revPBE predicts that NbTi3O8 (space group P63mc) has an energy relative to the C2/m phase of 53.81 meV atom⁻¹.

DFT (LDA) gives BC8 silicon an energy relative to the C2/m phase of 56.02 meV atom⁻¹.

DFT (PBE) predicts that HfZrO4 (space group I41/a) has an energy relative to the C2/m phase of -34.14 meV atom⁻¹.

DFT (PBE) predicts that perovskite cadmium metastannate has an energy relative to the C2/m phase of -54.38 meV atom⁻¹.

MACE-MPA-0+D3(BJ) (machine-learned potential) predicts that rutile titania (space group P42/mnm, #136) has an energy relative to the C2/m phase of -0.03 meV atom⁻¹.

MACE-MPA-0 (machine-learned potential) gives CuIn3 (space group Pm-3m) an energy relative to the C2/m phase of 99.67 meV atom⁻¹.

revPBE predicts that aluminium oxide (Al2O3) (space group R3m, #160) (remark: doubtful: it includes the strain energy of another functional's geometry) has an energy relative to the C2/m phase of 68.04 meV atom⁻¹.

DFT (PBEsol) predicts that SrTaNO2 (space group Pmm2) has an energy relative to the C2/m phase of 42.58 meV atom⁻¹.

DFT (LDA) predicts that LiNbO3-type ZnTiO3 (space group R3c) (remark: doubtful: it includes the strain energy of another functional's geometry) has an energy relative to the C2/m phase of -97.23 meV atom⁻¹.

WC predicts that ferroelectric LiNbO3 (space group R3c) (started as Cc) (remark: doubtful: it includes the strain energy of another functional's geometry) has an energy relative to the C2/m phase of -47.13 meV atom⁻¹.

DFT (PBE) predicts that titanium monoxide (TiO) (space group Pm-3m, #221) (remark: doubtful: it includes the strain energy of another functional's geometry) has an energy relative to the C2/m phase of 84.64 meV atom⁻¹.

DFT (LDA) gives TiMo (space group R-3m, #166) (remark: doubtful: it includes the strain energy of another functional's geometry) an energy relative to the C2/m phase of 87.18 meV atom⁻¹.